Computed values

## CsMgAuSe2 (Cmme)
GGA-PBEsol results
ε∞ (isotropic average): 5.439
long-wavelength index of refraction (isotropic average): 2.332

## ordered Ac2NOBr0.5Cl0.5 (C222)
r2SCAN+D3(BJ)-ATM results
ε∞ (isotropic average): 4.703
long-wavelength index of refraction (isotropic average): 2.169

## NaLiMgCl4 (P2/m)
PBEsol+D3(BJ) results
ε∞ (isotropic average): 2.698
long-wavelength index of refraction (isotropic average): 1.643

## Sr2LiO2Br (R-3m)
AM05 results
ε∞ (isotropic average): 3.268
long-wavelength index of refraction (isotropic average): 1.808
birefringence (ne − no): -0.115

## CsKScInCl6 (R3)
GGA-PBEsol results
ε∞ (isotropic average): 3.445
long-wavelength index of refraction (isotropic average): 1.856
birefringence (ne − no): -0.030

## Cs2Ac2SeS3 (Pm)
GGA-PBEsol results
ε∞ (isotropic average): 4.758
long-wavelength index of refraction (isotropic average): 2.181

## ordered KBr0.5Cl0.5 (P-6m2)
GGA-PBEsol results
ε∞ (isotropic average): 2.143
long-wavelength index of refraction (isotropic average): 1.464
birefringence (ne − no): 0.041

## Ga2AlNP2 (I-4m2)
GGA-PBEsol results
remark: doubtful
ε∞ (isotropic average): 10.08
long-wavelength index of refraction (isotropic average): 3.176

## RbICl2 (P6_3/mmc)
GAM results
ε∞ (isotropic average): 2.546
long-wavelength index of refraction (isotropic average): 1.596
birefringence (ne − no): 0.434

## Ga2SiSe (I-42d), +1% biaxial strain parallel to (100)
GGA-PBEsol results
remark: doubtful
ε∞ (isotropic average): 13.37
long-wavelength index of refraction (isotropic average): 3.656

## CsRb5Au2C8N8 (P1)
GGA-PBEsol results
remark: doubtful: the cell isn't fully relaxed
ε∞ (isotropic average): 2.677
long-wavelength index of refraction (isotropic average): 1.636

## Ag2RbPS4 (I-42m), on the lattice of Na2RbPS4
r²SCAN results
ε∞ (isotropic average): 4.982
long-wavelength index of refraction (isotropic average): 2.232
birefringence (ne − no): -0.148